Calculations on rhombohedral Pr1 Rb1 Se2 in R-3m with r2SCAN+rVV10 yield a Rb-projected mean phonon frequency of 80 1/cm, a Pr-projected mean phonon frequency of 106 1/cm and a Se-projected mean phonon frequency of 125 1/cm.
Calculations on gillespite-type BaCrSi4O10 with r2SCAN+U yield a Ba-projected mean phonon frequency of 94 1/cm, a Cr-projected mean phonon frequency of 247 1/cm, a Si-projected mean phonon frequency of 605 1/cm and an O-projected mean phonon frequency of 505 1/cm.
Calculations on monoclinic Cu1 Nb3 O8 in P21/c with r2SCAN yield a Cu-projected mean phonon frequency of 110 1/cm, a Nb-projected mean phonon frequency of 238 1/cm and an O-projected mean phonon frequency of 426 1/cm.
Calculations on CuAu-ordered In0.5Ga0.5Sb with r2SCAN+rVV10 yield a DOS-weighted average phonon frequency ω_av of 131 1/cm, an equivalent Debye temperature for the first phonon frequency moment of 251 K, a widest phononic band gap of 0 1/cm, a ZPE of 24.4 meV/atom and a c_v at 298 K of 0.224 J/(g K).
With r2SCAN, we obtain for Li3AmSb2 in P-3m1 a Li-projected mean phonon frequency of 289 1/cm, an Am-projected mean phonon frequency of 73 1/cm and a Sb-projected mean phonon frequency of 97 1/cm.
With r2SCAN, we obtain for NiAs-type IrSn in P63/mmc an Ir-projected mean phonon frequency of 112 1/cm and a Sn-projected mean phonon frequency of 143 1/cm.
With r2SCAN+rVV10, we obtain for BaSr5Te6 in C2/m a Ba-projected mean phonon frequency of 89 1/cm, a Sr-projected mean phonon frequency of 104 1/cm and a Te-projected mean phonon frequency of 88 1/cm.
With r2SCAN, we obtain for CaF2-type NiSi2 a Ni-projected mean phonon frequency of 225 1/cm and a Si-projected mean phonon frequency of 313 1/cm.